compound	system	theory	remark	result
single F atom on free-standing 1L h-BN with a single B vacancy rimmed by 3 substitutional O atoms	at its landing site	r2SCAN+rVV10	-	distance from the sheet's mid-plane 1.79 Å; Bader charge of F -0.84 e; magnetic moment in the PAW sphere of F 0.03 μB; shortest distance from the guest F to the sheet's B 1.42 Å; largest displacement of an atom of the sheet 0.74 Å; net spin moment 1 μB
α-quartz SiO2(10-10) with 7.6 vicinal silanols per nm²	etch step (*O)2SiF2 + HF(g) + H2O(g) → (*O)SiF3 + *OH + H2O(g) (HF breaking the Si-O back bond, with H2O as the proton's relay; once the site has reacted with 1 HF), 1.31 nm² cell	HSE06-D3(BJ)//r2SCAN+rVV10 with a ωB97M-V cluster correction	not checked against measurements; a better way to the gas may need less	desorption energy of the gaseous product -0.01 eV
Co diffusion within the Σ5 symmetric tilt grain boundary with (310) boundary plane and [001] tilt axis in fcc Ir	-	DFT (PBEsol)	the same calculation in r2SCAN missed its lab check	energy of the substitutional Co above the most stable state of Co there 0.00 eV; energy of the Co interstitial or interstitialcy above the most stable state of Co there 0.63 eV
a-InGaZnO (In:Ga:Zn = 5:1:6)	O atom (of those within 4 Å) whose 1s level changes most at an O vacancy (charge +2)	HSE06 ΔSCF on r2SCAN geometries	not checked against measurements; a learned potential made the glass; without the cell's charged background, about 0.2 eV higher per unit of positive charge; some sites aren't minima in HSE06; some sites include a lasting rearrangement of the glass	core-level O 1s binding-energy shift (relative to its element's mean in the defect-free film, mean over the 5 sites where it's bonded to 1 In and 3 Zn) 0.64 eV
dissociation of adsorbed SiHCl₃ into adsorbed SiHCl₂ and adsorbed Cl on the Si-terminated (111) surface of CoSi₂ precovered with 9.0 Cl per nm²	supercell area of 1.12 nm²	harmonic transition-state theory on rev-vdW-DF2	this method missed its lab check on clean surfaces' barriers; the surface itself rearranges; the barrier may be too high, as the path starts above the reactants' lowest state; the saddle has no imaginary mode on a rigid slab; may include a further rebuilding of the surface; the saddle is mainly another motion than the bond's breaking	log10 of the forward rate constant in s⁻¹ (200 °C) -25.8; log10 of the forward rate constant in s⁻¹ (300 °C) -19.2; log10 of the forward rate constant in s⁻¹ (400 °C) -14.6
near-interface indium vacancy in the Al₂O₃/As-terminated In₀.₅Ga₀.₅As(001) stack	d = 2.3 Å from interface 2 into In₀.₅Ga₀.₅As, bottom As-terminated (001) face of In₀.₅Ga₀.₅As facing Al₂O₃, 4-fold As coordination	HISS	one site in one model; a metastable level in HSE06; the defect moves or rebonds away from this site; includes a wider rearrangement of the stack; the same calculation in HSE06 missed its lab check	transition level above valence band of In0.5Ga0.5As (-1/-2) 0.42 eV
diffusion of the pair of substitutional B and a vacancy on Si sites along the (113) twin boundary in C54 TiSi2	a < b < c	r2SCAN meta-GGA	not checked against measurements	migration barrier (along [1-10]) 1.51 eV; migration barrier (in the plane, perpendicular to [1-10]) 1.51 eV; migration barrier in the easiest direction minus the bulk's 0.54 eV; migration barrier in the easiest direction minus the bulk's, plus the segregation energy -2.39 eV
Ti_W substitutional defect at the coincidence-site interface of tetragonal-phase WSi₂(110) and N-terminated TiN(111)	one solute per 0.71 nm² of interface, lattice-matched at 4:9 surface cells with a 0.2° twist, mismatch strain of 1.2% and 0.4% taken up by TiN	RPBE	the same calculation in r2SCAN missed its lab check; an idealized interface, with no sites tried inside the TiN; the fracture surfaces are metastable	Rice-Wang change in the work of separation per solute atom (negative if embrittling) (solute on the TiN fracture surface) -1.68 eV